Computed values

Within PBEsol, an atomically thin sheet of InBi3SeSTe4 is found to have a mean distance to the nearest neighbour of 2.895 Å, a height between the outermost atoms of 7.372 Å, a lattice constant a of 4.192 Å, a lattice constant b of 7.284 Å and a mean distance from the In site to its 6 nearest neighbours of 2.886 Å.
PtFe2MnGe2 (P3m1, #156) was studied in PBEsol, where its net magnetic moment equals 1.1 μB per atom.
Within PBE, TaAlPb2O6 (P4/mmm, #123) (at p = 8 GPa) is found to have a volume of 12 Å³ per atom.
Within MS2, NbTaLi2O6 (I4mm, #107) ((001)-plane biaxial strain: +1.5%) is found to have an energy relative to the unstrained cell of 4.848 meV/atom and a mean in-plane stress, positive in tension of 4.367 GPa.
HgZnSSe (Pmm2, #25) (under biaxial strain of +3% in the (001) plane, other dimensions fixed) was studied in HSE06, where its calculated smallest direct gap equals 0.951 eV.
WVC (Pmn21, #31) (uniaxial [100] strain of -1.6%) was studied in PBE, where its volume equals 12 Å³ per atom.
Within PBEsol, AlScO3 (R32, #155) (uniaxial [0001] strain of -1%) is found to have an energy relative to the unstrained cell of 0.888 meV/atom and a uniaxial stress, positive in tension of -2.557 GPa.
Within WC, Bi2Li (Cmcm, #63) is found to have a density of states within about 0.2 eV of the Fermi level of 0.413 states/eV per atom.